orthorhombic KTaSiO<sub>5</sub> in Pba2 was studied in r2SCAN meta-GGA, where its computed VBM–CBM gap equals 3.88 eV.

Within r2SCAN meta-GGA, Re2Pt in Pnma is found to have a magnetization M of 0.00 μB per atom.

Na2AsH in Cmcm was studied in r2SCAN meta-GGA, where its computed min. direct gap equals 1.45 eV.

Within r2SCAN meta-GGA, MgBeIn2Te5 in P3m1 is found to have a crystallographic density D<sub>x</sub> of 5.15 g cm⁻³, a signed distance to the hull of all other phases (positive above) of 75 meV/atom and a cohesive energy of 2.93 eV/atom.

cubic Li<sub>3</sub>Hg in Fm-3m was studied in r2SCAN, for the best-conducting or the mean polarisation, where its lowest plasmon energy for the electric field along the most conductive direction or averaged over directions equals 5.07 eV.

Within HSE06 with spin-orbit coupling, Bi3TeI7 in P3m1 is found to have a single-axis share of the spin texture at the conduction band minimum in HSE06 of 50 %, a HSE06 spin splitting at the conduction band minimum of 29 meV, a HSE06+SOC band gap of 1.40 eV, a valence-band-edge spin splitting calculated with HSE06 of 24 meV, an α<sub>R</sub> (CBM, HSE06) of 0.69 eV Å and a HSE06 overall share of conduction-band-edge spins along a single axis of 50 %.

triclinic HfSeS<sub>2</sub> in P-1 was studied in HSE06+D3, where its mean atomic volume equals 20.4 A^3/atom.

Within PBEsol, with HSE06's band energies, trigonal SrZn<sub>2</sub>P<sub>2</sub> in P-3m1 (carriers: both) is found to have an electron mobility along the highest-mobility axis (full matrix elements) of 180 cm²/Vs, an ab-plane electron mobility μ<sub>e</sub> for tetragonal, trigonal or hexagonal symmetry of 180 cm²/Vs, an electron mobility along [001] (tetragonal) or [0001] (trigonal or hexagonal) of 38 cm²/Vs, an electron weighted mobility μ<sub>w</sub> (mobility × DOS mass^(3/2)) of 170 cm²/Vs, a momentum relaxation time τ<sub>m</sub> of electrons of 25 fs and an absolute value of the Seebeck coefficient S at n = 10¹⁸ cm⁻³ (n-type, same model) of 470 uV/K.

Within r2SCAN+rVV10, orthorhombic Sr<sub>2</sub>PtGaGe<sub>2</sub> in Imm2 is found to have a computed VBM–CBM gap of 0.00 eV.

orthorhombic Na<sub>2</sub>PtP in Cmcm was studied in r2SCAN+rVV10, where its crystallographic density D<sub>x</sub> equals 5.71 g cm⁻³, its cohesive energy equals 3.55 eV/atom and its DOS(E<sub>F</sub>) equals 0.594 per eV per atom.

Within r2SCAN+D4 with independent particles and r2SCAN+D4's gap, where absorption reaches 1 per μm, tetragonal tungsten(VI) oxytetrabromide (WOBr<sub>4</sub>) in I4 is found to have an absorption onset (α = 1 μm⁻¹) of 1.34 eV.

Within PET-OMAD, anharmonic (SCPH), on a structure that the potential relaxed and DFT didn't, HgGa2O4 in Fd-3m (temperature: 300) is found to have a static frequency of the softest supercell mode at 300 K from SCPH with an MLIP of 41 cm⁻¹, a lowest cell-doubling ω<sub>static</sub> (SCPH, 300 K, MLIP) of 41 cm⁻¹, an anharmonicity metric σ<sub>A</sub> (MLFF-based SCPH, T = 300 K) of 0.28, a F<sub>vib</sub>(300 K, SCPH, MLIP) of 25.8 meV/atom and a SCPH stabilisation temperature with a machine-learned force field of 0.0 K.

shandite-type Pd<sub>3</sub>Tl<sub>2</sub>S<sub>2</sub> was studied in r2SCAN meta-GGA, where its mean atomic volume equals 20.2 A^3/atom.

orthorhombic Na<sub>2</sub>AgAs in Cmcm was studied in r2SCAN with independent particles and HSE06's gap, where its photovoltaic efficiency limit for an absorber thickness of 100 nm equals 22.4 %.

rhombohedral strontium plumbate (SrPbO<sub>3</sub>) in R3c was studied in r2SCAN meta-GGA, where its magnetization M equals 0.00 μB per atom.

Within r2SCAN meta-GGA, orthorhombic TiNbSn in Pnma is found to have a mean atomic volume of 18.6 A^3/atom.